{"compound": "Fe6Ge5(021) surface", "space_group": "C2/m", "method": "r2SCAN", "remark": "on (021), O next to Fe, H to Ge, at a higher saddle than the lowest, with the bond at 1.55 Å", "E_TS for H2O dissociation in r2SCAN [eV]": 0.709}